First-principles data

HSE06 predicts that a neutral V_Cu center in Cu₂UAs₂ (space group P3̄m1) (30-atom cell, from the pure elements) (remark: doubtful: it includes the strain energy of another functional's geometry) has a formation energy of 0.8 eV. r2SCAN predicts that a neutral Ba vacancy (site 3 of 3) in Ba3LaS4 (space group P2/c) (32-atom cell, from the pure elements) has a formation energy of 2.7 eV. r2SCAN gives a neutral Se-on-In antisite (next to 1 Se and 5 Te) in In4Ga3Te6Se (space group P-1) (28-atom cell, from the pure elements) a formation energy of 1.1 eV. PBEsol gives a neutral V_Te center (site 6 of 7) in ZnCd₇SeTe₇ (space group R3m) (48-atom cell, from the pure elements) a formation energy of 2.5 eV. PET-OMat-S (machine-learned potential) predicts that a neutral V_Sn center in Sn₂Pd₆Te (space group P6̄2m) (27-atom cell, from the pure elements) has a formation energy of 2.1 eV. rev-vdW-DF2 predicts that a neutral Pd_In center in InCu₂Pd (space group P4/mmm) (32-atom cell, from the pure elements) (remark: doubtful: it includes the strain energy of another functional's geometry) has a formation energy of -0.3 eV. SevenNet-0 (machine-learned potential) predicts that a neutral In-on-As antisite (next to 4 In) in In4AlAs4Sb (space group I-4m2) (30-atom cell, from the pure elements) has a formation energy of 1.2 eV. HSE06 predicts that a neutral V_Si center (site 2 of 3) in La₃Sr₃Si₄ (space group C2) (30-atom cell, from the pure elements) (remark: doubtful: it includes the strain energy of another functional's geometry) has a formation energy of 1.8 eV. optB88-vdW predicts that a neutral S vacancy (next to 3 Sn) in Sn2PtS2Se4 (space group P3m1) (36-atom cell, from the pure elements) (remark: doubtful: it includes the strain energy of another functional's geometry) has a formation energy of 1.6 eV. r2SCAN+D3(BJ) predicts that a neutral He interstitial in Sc2HfZr4Ti (space group P4/mmm) (32-atom cell, from the pure elements) (remark: doubtful: it includes the strain energy of another functional's geometry) has a formation energy of 1.9 eV. SevenNet-0 (machine-learned potential) predicts that a neutral V_O center (site 1 of 4) in Pb₃RuO₆ (space group Cmc2₁) (40-atom cell, from the pure elements) (remark: doubtful: it includes the strain energy of another functional's geometry) has a formation energy of 2.0 eV. r2SCAN+D3(BJ) gives a neutral Ag-on-Pt antisite (next to 3 Ag and 9 Pt) in Pt3Ag (space group C2/m) (36-atom cell, Ag-rich) (remark: doubtful: it includes the strain energy of another functional's geometry) a formation energy of 0.2 eV. r2SCAN gives a neutral vanadium-on-Se antisite defect in a sheet of VSe₂ (36-atom cell, V-rich) (remark: doubtful: it includes the strain energy of another functional's geometry) a formation energy of 2.1 eV. r2SCAN gives a neutral Cu vacancy in Co4Cu (space group I4/mmm) (25-atom cell, Cu-rich) a formation energy of 1.3 eV. OFR2 predicts that a neutral V_In center (site 2 of 2) in In₃Pt₁₂Ti (space group P4/mmm) (32-atom cell, from the pure elements) (remark: doubtful: it includes the strain energy of another functional's geometry) has a formation energy of 3.1 eV. PBEsol predicts that a neutral V_Nb center (site 6 of 8) in Nb₄AsP₃ (space group Pm) (32-atom cell, from the pure elements) has a formation energy of 4.5 eV. r2SCAN gives a neutral N vacancy in Na3N (space group Pm-3m) (32-atom cell, N-rich) a formation energy of 0.0 eV. HSE06 predicts that a neutral V_Cl center (next to 5 Li) in CrLi₅Cl₈ (space group Cmmm) (28-atom cell, from the pure elements) (remark: doubtful: it includes the strain energy of another functional's geometry) has a formation energy of 2.8 eV. PBEsol gives a neutral V_Y center (next to 6 Al and 1 Pt) in Al₃PtY₄ (space group Pmm2) (32-atom cell, from the pure elements) a formation energy of 2.7 eV. PBEsol predicts that a neutral Fe vacancy in FeCo3Al2 (space group P4/mmm) (24-atom cell, from the pure elements) has a formation energy of 2.4 eV. HSE06 predicts that a neutral Vac_W center (8-fold site) in MnW₃V₄ (space group P4/mmm) (32-atom cell, from the pure elements) (remark: doubtful: it includes the strain energy of another functional's geometry) has a formation energy of 4.2 eV. HSE06 gives a neutral V_S center (6-fold site) in SnNb₆S₈ (space group P3̄) (30-atom cell, from the pure elements) (remark: doubtful: it includes the strain energy of another functional's geometry) a formation energy of 3.1 eV. vdW-DF-C09 predicts that a neutral V_Zn center in Zn₂La₁₃ (space group P1̄) (30-atom cell, La-rich) (remark: doubtful: it includes the strain energy of another functional's geometry) has a formation energy of 1.2 eV. r2SCAN-L gives a neutral Bᵢ center in Au₃PdZr₂ (space group P4mm) (24-atom cell, from the pure elements) (remark: doubtful: it includes the strain energy of another functional's geometry) a formation energy of 0.9 eV. LDA predicts that a neutral S interstitial in Al2SSe2 (space group Imm2) (45-atom cell, from the pure elements) (remark: doubtful: it includes the strain energy of another functional's geometry) has a formation energy of 0.3 eV. HSE06 gives a neutral Hᵢ center in La₃GeN (space group C2/m) (30-atom cell, from the pure elements) (remark: doubtful: it includes the strain energy of another functional's geometry) a formation energy of -0.2 eV. SevenNet-l3i5 (machine-learned potential) gives a neutral V_Hf center in Hf₂Sc₂N₃ (space group P1̄) (28-atom cell, from the pure elements) a formation energy of 2.8 eV. PBEsol gives a neutral As_In center (site 1 of 2) in Ga₂InN₂As (space group P3m1) (48-atom cell, from the pure elements) (remark: doubtful) a formation energy of 2.3 eV. MS-B86bl gives a neutral V_In center in In₂AgNb (space group P4/mmm) (32-atom cell, from the pure elements) (remark: doubtful: it includes the strain energy of another functional's geometry) a formation energy of 1.6 eV. r2SCAN predicts that a neutral N vacancy (next to 4 Mo and 2 Ti) in Ti2Mo2N3 (space group I4/mmm) (35-atom cell, from the pure elements) has a formation energy of 2.4 eV. r2SCAN predicts that a neutral V_Ti center (site 1 of 3) in Ti₃GeO₈ (space group P2) (24-atom cell, from the pure elements) has a formation energy of 16.0 eV. BEEF-vdW predicts that a neutral Sc vacancy (next to 8 Mg and 6 Sc) in CaMg5Sc4 (space group P4/mmm) (40-atom cell, from the pure elements) (remark: doubtful: it includes the strain energy of another functional's geometry) has a formation energy of 1.5 eV.